Calculated properties

| Crystal | Symmetry | System | Functional | Remark | Result |
|---|---|---|---|---|---|
| TaIrZn2 | F-43m | copper-for-zinc substitution (next to 4 Ir and 4 Zn), substitution level 1/16 | DFT (LDA) | doubtful: it includes the strain energy of another functional's geometry | substitution energy E_sub 0.52 eV |
| ordered CdSe0.5S0.5 | P3m1 | - | DFT (r2SCAN) | - | hole effective mass (harmonic mean over directions) 0.324 m_0 |
| Ta5Nb6Pd | Immm | neutral missing tantalum atom (site 2 of 3), calculated in a cell of 24 atoms | r²SCAN+D3(BJ) | - | mean density of states in a window of roughly ±0.4 eV centred on E_F 0.986 states/eV per atom |
| ordered Zr0.5Ti0.5IrCoZn | P-4m2 | neutral titanium-on-iridium antisite defect, supercell size: 32 atoms, reference: pure elements | DFT (r2SCAN) | - | defect formation enthalpy ΔH_f 1.97 eV |
| Rb2OsO4 | I-42m | - | hybrid DFT (HSE06) | - | computed smallest valence-to-conduction band gap at the same k-point 2.720 eV |
| YCuP | I41md | (110) surface, 5.5 Å film | r²SCAN+SOC | - | surface energy γ 1.39 J m-2 |
| Ru5Ni3 | P-6m2 | - | hybrid DFT (HSE06) | - | mean density of states in a window of roughly ±0.4 eV centred on E_F 0.722 states/eV per atom |
| InPbClI2 | Cmcm | 2D form, 1-layer-thick film | r²SCAN+rVV10 | - | E_f -0.88 eV atom⁻¹ |
| Ca2BiF | P21/c | (001) surface, 10.3 Å film | HISS | - | computed bandgap energy 2.33 eV |
| PbCd3Se2S2 | Cm | - | DFT (r2SCAN) | - | atomic volume 28.0 A^3/atom |
| LiSr2Fe2N3 | C2/c | neutral Fe-on-Sr antisite, 32-atom cell, from the pure elements | PET-OMat-S (machine-learned potential) | - | defect formation enthalpy ΔH_f 3.61 eV |
| (100) Mg5LaY2 surface | I4/mmm | 5.3 Å thin film | hybrid DFT (HSE06) | - | mean density of states in a window of roughly ±0.2 eV centred on E_F 0.748 states/eV per atom |
| ordered GaTe0.25Se0.5S0.25 | P2/m | - | PET-MAD-S 1.6+D3(BJ) (machine-learned potential) | - | Hill-averaged shear modulus G_H 18.92 GPa; polycrystalline Young's modulus (Hill) 47.28 GPa; VRH Poisson's ratio 0.249 |
| ilmenite-type CuVO3 | R-3 | - | hybrid DFT (HSE06) | - | atomic volume 10.2 A^3/atom |
| Mg2In9Sn | P4/mmm | - | DFT (LDA) | - | mean density of states in a window of roughly ±0.4 eV centred on E_F 0.426 states/eV per atom |
| ordered W0.25Mo0.75Fe2 | P3m1 | neutral missing molybdenum atom (next to 12 Fe, 3 Mo and 1 W), supercell size: 36 atoms, reference: pure elements | r²SCAN+rVV10 | doubtful: it includes the strain energy of another functional's geometry | defect formation enthalpy ΔH_f 3.63 eV |
| ordered In0.8Al0.2As0.6Sb0.4 | Cm | - | MACE-MPA-0+D3(BJ) (machine-learned potential) | - | atomic volume 29.6 A^3/atom |
| alpha-trisilicon tetranitride | P31c | gold-for-silicon substitution (site 2 of 2), substitution level 1/12 | rVV10 | doubtful: it includes the strain energy of another functional's geometry | substitution energy E_sub 9.47 eV |
| niobium(V) oxytriiodide (NbOI3) | C2 | bromine-for-iodine substitution (site 3 of 3), Br doping level: 16.7% | r²SCAN+rVV10 | - | unit cell dimension a 14.32 Å; b-axis length 3.926 Å; c-axis lattice parameter 12.37 Å; mean nearest-neighbor distance d_NN of the dopant site 2.458 Å; volumetric strain based on volume per atom -2.637 % |
| Mg2CdSe2Te | Cm | mercury-for-cadmium substitution, substitution level 1/6 | hybrid DFT (HSE06) | doubtful: it includes the strain energy of another functional's geometry | substitution energy E_sub 0.80 eV |
| RbInBiH | R3m | neutral Bi vacancy, 32-atom cell | DFT (LDA) | doubtful: the moment doesn't fit the electron count, so bands are partly filled on this k-mesh | M_tot per cell 0.524 μ_B; largest local spin magnetic moment μ_spin 0.116 μ_B |
| RbLiH2Br3Cl | P1 | - | DFT (PBEsol) | - | E_f -1.14 eV atom⁻¹ |
| RhCu5 | - | film, in (010) orientation,, thickness ≈ 7 Å, Ni substituted for the outermost Cu | HSE12s | - | computed bandgap energy 0.00 eV |
| Fe4Ni3 | R3m | (11-20) surface, 6.2 Å film | DFT (PBEsol) | - | surface energy γ 2.64 J m-2 |
| SrYAuSe2S | Pm | - | hybrid DFT (HSE06) | - | atomic volume 25.4 A^3/atom |
| IrRhCoAl3 | Pmm2 | neutral missing iridium atom (next to 8 Al, 2 Co and 4 Ir), supercell size: 48 atoms, reference: pure elements | N12 | doubtful: it includes the strain energy of another functional's geometry | defect formation enthalpy ΔH_f 1.70 eV |
| Co2NiTe6 | P-31m | 2D form, 1-layer-thick film | r²SCAN+rVV10 | - | E_f -0.06 eV atom⁻¹ |
| InGa2AlP4 | Pmm2 | neutral Al vacancy, 32-atom cell | DFT (PBEsol) | - | mean outward displacement of first-shell atoms from the defect site -0.171 Å; maximum host-atom displacement Δr_max 0.218 Å |
| Zr5NiSb3 | P63/mcm | Au substituting for Ni, 1 in 4 | r²SCAN+rVV10 | - | mean density of states in a window of roughly ±0.4 eV centred on E_F 0.591 states/eV per atom |
| TiVAl2 | P4/mmm | niobium-for-titanium substitution, substitution level 1/9 | DFT (PBEsol) | - | mean density of states in a window of roughly ±0.4 eV centred on E_F 0.755 states/eV per atom |
| V4CrMn3 | P4/mmm | molybdenum-for-chromium substitution, substitution level 1/4 | DFT (r2SCAN) | doubtful: the average over energy may be far from the value at the Fermi level itself, and can even change the other way | mean density of states in a window of roughly ±0.4 eV centred on E_F 0.526 states/eV per atom |
| strontium hexafluorogermanate (SrGeF6) | Fm-3m | (110) facet, 8.9 Å thin film | hybrid DFT (HSE06) | - | electron affinity χ 2.61 eV |